Calculations on ScInN2 in R-3m with MACE-MPA-0 (machine-learned potential) yield an elastic constant C44 of 77.28 GPa.
With HSE06+D3(BJ), we obtain for the (010) facet of ordered Sb2S1.5Te1.5 in C2/m (t_film = 8.2 Å) a theoretical band gap of 1.86 eV.
With PBEsol, we obtain for tin incorporated on the gallium sublattice in stannite-type CuZn2GaS4 (1/4 substitution) (remark: doubtful) a net spin moment of the cell of 0.101 μB and a largest spin moment on one atom of 0.020 μB.
With HSE06, we obtain for the (111) surface of Ba2Si in Fm-3m (13.9 Å film) an ionization potential of 2.17 eV.
With PBE, we obtain for the (11-20) surface of alpha-Mg3Bi2 in P-3m1 (9.3 Å film) an electron affinity of 3.79 eV.
With LDA, we obtain for a two-dimensional (2D) nanosheet of BiOBr a theoretical band gap of 2.31 eV.
Calculations on TaAsO in P2_1/c with PBEsol yield a formation energy of -1.30 eV/atom.
Calculations on a slab model of the (110) surface of BP (ca. 11 Å thick) with LDA yield a theoretical band gap of 0.16 eV.
With SCAN, we obtain for a neutral vacant oxygen site (2-fold site) in thortveitite-type Mn2V2O7 (supercell size: 33 atoms) a theoretical gap between filled and empty levels of 0.089 eV.
With revPBE+D3(BJ), we obtain for Ge substituting for Sb (site 5 of 5) in BiSb5Te6 in P3m1 (6.67% Ge) a theoretical gap between filled and empty levels of 0.000 eV.
With PBE, we obtain for CeHfN2 in P4/mmm (remark: doubtful: it includes the strain energy of another functional's geometry) a formation energy of -1.43 eV/atom.
Calculations on the (10-10) facet of ω-Ti (t_film = 10.6 Å) with rev-vdW-DF2 yield a density of states within about 0.2 eV of the Fermi level of 1.305 states/eV per atom.
Measurements on unstrained AlN (phase not stated) find a band gap of 5.9 eV (298 K, listed as indirect). With HSE06, we obtain for AlN in R3m (with +2.25% equibiaxial strain applied parallel to (111)) a theoretical widest gap near the Fermi level of 4.364 eV and a theoretical gap between filled and empty levels of 4.364 eV.
With HSE06, we obtain for the (100) facet of K2PdAs2 in Cmcm (t_film = 6.6 Å) a theoretical band gap of 1.33 eV.
Calculations on the (100) facet of ordered Mg0.2Zn0.8O in C2/m (t_film = 8.7 Å) with SevenNet-0 (machine-learned potential) yield a surface energy of 1.64 J/m2.
With r2SCAN, we obtain for antimony incorporated on the lead sublattice in laurionite (HPbOCl) (1/8 substitution) a net spin moment of the cell of 1 μB and a largest spin moment on one atom of 0.355 μB.